Simulation summary

When Ba2YAsO6 (Fm-3m) is calculated with DFT (PBEsol), the Voigt–Reuss–Hill shear modulus is 89.57 GPa, the VRH-averaged elastic modulus E is 224.3 GPa, the elastic modulus C11 is 281.9 GPa, the elastic modulus C12 is 85.21 GPa and the elastic modulus C44 is 84.14 GPa.
We ran DFT-LDA on tetragonal In2Cu2AuPdZr2 (P-4m2) (on the lattice of Zr2PdNiCu2In2) and found that its average DOS within approximately ±0.2 eV of the Fermi level is 0.211 states/eV per atom.
When triclinic W2O2I3Br5 (P1) is calculated with r2SCAN meta-GGA (remark: doubtful: it includes the strain energy of another functional's geometry), the enthalpy of mixing ΔH_mix from the I4 end members WOBr4 and WOI4 is 2.599 meV atom⁻¹.
When monoclinic CdSnS2 (cadmium tin sulfide) (C2/m) (-2.4% biaxial strain in the (001) plane) is calculated with r2SCAN meta-GGA (remark: without LO-TO splitting), the highest-frequency Γ mode without LO–TO splitting is 256 cm^-1.
When PbGe3Si6 (Imm2) is calculated with PET-OMAD-S (machine-learned potential), the lowest zone-centre optic mode frequency (negative when imaginary) is 36.42 cm^-1.
When tetragonal Ti-Pd-In compound TiPd2In (P4/mmm) is calculated with r2SCAN meta-GGA, the formation energy from the elements is -0.6 eV atom⁻¹.
We ran PBEsol+DMFT on β-MoGe2 (I4/mmm) and found that its maximum PM-phase persistent d-shell moment is 0.000 μB, its maximum instantaneous local moment of a d shell is 1.712 μB and its quasi-particle mass in units of the bare band mass is 1.070.
When trigonal Sn2SiS3Se3 (P3m1) (on the lattice of Sn2GeS3Se3) is calculated with r2SCAN+D3(BJ), the theoretical energy gap is 0.8 eV.
We ran r2SCAN meta-GGA on rhombohedral YWN3 (yttrium tungsten nitride) (R3c) (-2% uniaxial strain along [11-20]) and found that its static dielectric constant ε0 is 72.
We ran HSE06 hybrid DFT on tetragonal V-Mo compound V3Mo5 (P4/mmm) and found that its lowest zone-centre optic mode frequency (negative when imaginary) is 64.68 cm^-1.
When rhombohedral TiVC (titanium vanadium carbide) (R-3m) is calculated with HISS, the average DOS within approximately ±0.2 eV of the Fermi level is 0.389 states/eV per atom.
When orthorhombic YbAg2Si2 (ytterbium silver silicide) (Fmmm) is calculated with DFT (PBEsol), the average DOS within approximately ±0.4 eV of the Fermi level is 2.414 states/eV per atom and the highest Γ-point phonon frequency of the simulation cell is 486.9 cm^-1.
We ran HSE06 hybrid DFT on trigonal GeSn2 (P3m1) (+3% uniaxial strain along [0001]) and found that its V/N is 32 Å³ per atom.
We ran HSE12s on rhombohedral Cd2Fe3Si (cadmium iron silicide) (R-3m) (+2.4% biaxial strain in the (0001) plane) (remark: without LO-TO splitting) and found that its highest-frequency Γ mode without LO–TO splitting is 376 cm^-1.
We ran r2SCAN meta-GGA on rhombohedral In2S3 (indium sulfide) (R-3c) (-2% biaxial strain in the (11-20) plane) and found that its strain energy is 6.816 meV atom⁻¹ and its direction-averaged in-plane stress σip (positive for tension) is -2.511 GPa.
We ran DFT (PBEsol) on tetragonal Ni-Sn compound Ni8Sn (I4/mmm) and found that its V/N is 11 Å³ per atom.